Simulation summary

crystal; system; theory; remark; result
Si(100)-(2×1):H with one H per dimer atom; "etch step (*O)(*Si)(*SiH)SiF + HF(g) + H2O(g) → (*O)(*SiH)SiF2 + *SiH + H2O(g) (HF breaking the Si-Si back bond, with H2O as the proton's relay; O inserted in one of its back bonds), simulation cell of 1.18 nm²"; HSE06-D3(BJ)//r²SCAN+rVV10; "r2SCAN+rVV10 missed its lab check on barriers; a higher saddle may lie on the way; the saddle covers only a later part of the step; the saddle covers only part of the step"; reverse barrier (from the adsorbed products) 1.84 eV
amorphous SiO2 with 1.4 free OH per nm²; ligand transfer O* + Htfac → O-H* + tfac* (tfac = trifluoroacetylacetonate), which hands tfac to a top Si atom (originally bonded to 4 O), 1.45 nm² cell; r²SCAN+rVV10; "not checked against measurements; one patch of a glass that a learned potential made; other bonds change too; the site is in a strained three-membered ring; the surface is metastable, as it has a lower form"; reverse barrier 1.49 eV